{"formula": "cubic Ba2 Ca1 O6 Ru1", "sg": "Fm3̄m, #225", "xc": "MACE-MPA-0 (machine-learned potential)", "remark": "not the ground state", "compression modulus [GPa]": 109}
{"formula": "tetragonal C16 Ca1 La3 Y4", "sg": "I4mm, #107", "xc": "PET-OMAD-S (machine-learned potential)", "compression modulus [GPa]": 104}
{"formula": "tetragonal Ni1 Se4 Y5", "sg": "I4/m, #87", "xc": "DFT-PBEsol", "compression modulus [GPa]": 80}
{"formula": "orthorhombic Ge1 La1 Pt2", "sg": "Cmcm, #63", "xc": "PET-OMat-S (machine-learned potential)", "compression modulus [GPa]": 112}